[DFT-HSE06] Ac2Ni2HfSb2F4 (P-3m1): calculated density = 8.93 g/cm^3, E_compound − E_competing phases = 19 meV atom⁻¹
[r²SCAN+rVV10] hexagonal WSb2Se5 (#194): calculated density = 7.02 g/cm^3, E_compound − E_competing phases = 225 meV atom⁻¹, E_coh = 3.62 eV/atom, electronic DOS g(EF) = 0.11 per eV per atom
[r²SCAN+rVV10] cubic CdMg3Te4 (#215): calculated density = 4.29 g/cm^3, E_compound − E_competing phases = 2 meV atom⁻¹, E_coh = 3.00 eV/atom
[r²SCAN+U] 4H-MnBaO3: calculated density = 6.26 g/cm^3, E_compound − E_competing phases = 10 meV atom⁻¹ [experiment: MnBaO3 (β, hexagonal, P63/mmc): density = 6.11 g/cm³ (X-ray density)]
[r²SCAN+rVV10] monoclinic NbRhF8 (#14): calculated density = 4.20 g/cm^3, E_compound − E_competing phases = 83 meV atom⁻¹, E_coh = 4.63 eV/atom
[DFT-r2SCAN] cubic ZrCa6O8 (#225), NSP calculation: calculated density = 3.51 g/cm^3, E_coh = 6.06 eV/atom
[SCAN] monoclinic TaAg2SbO6 (#15): calculated density = 7.19 g/cm^3
[r²SCAN+U] Cu5Co13O24 (C2): calculated density = 6.26 g/cm^3, E_compound − E_competing phases = 4 meV atom⁻¹
[r²SCAN+rVV10] tetragonal TiGaSbO6 (#102): calculated density = 5.85 g/cm^3, E_compound − E_competing phases = 10 meV atom⁻¹, E_coh = 5.46 eV/atom
[r²SCAN+U] monoclinic NbTi2O5 (#7): calculated density = 5.09 g/cm^3, E_compound − E_competing phases = 30 meV atom⁻¹
[DFT-r2SCAN] Ni4Pd4Cu (I4/mmm): calculated density = 10.52 g/cm^3, E_compound − E_competing phases = 29 meV atom⁻¹, E_coh = 4.33 eV/atom, electronic DOS g(EF) = 0.62 per eV per atom
[DFT-r2SCAN] monoclinic Lu2CaSrO5 (#11): calculated density = 7.26 g/cm^3, E_coh = 6.48 eV/atom
[DFT-r2SCAN] hexagonal Fe4YB (#191): calculated density = 6.82 g/cm^3, E_compound − E_competing phases = 22 meV atom⁻¹, E_coh = 4.99 eV/atom, electronic DOS g(EF) = 0.39 per eV per atom
[DFT-r2SCAN] orthorhombic Bi2O3 (#62): calculated density = 9.33 g/cm^3, E_compound − E_competing phases = 49 meV atom⁻¹, E_coh = 3.85 eV/atom [experiment: Bi2O3 (P21/c): cohesive energy = 3.61 eV per atom (heats of formation); Bi2O3 (monoclinic, P21/c): density = 9.2 g/cm³]
[DFT-r2SCAN] orthorhombic Al2CaKF9 (#20): calculated density = 3.07 g/cm^3, E_compound − E_competing phases = -7 meV atom⁻¹, E_coh = 5.25 eV/atom
[DFT-r2SCAN] monoclinic RuTiO4 (#14): calculated density = 5.60 g/cm^3, E_compound − E_competing phases = 42 meV atom⁻¹, E_coh = 5.94 eV/atom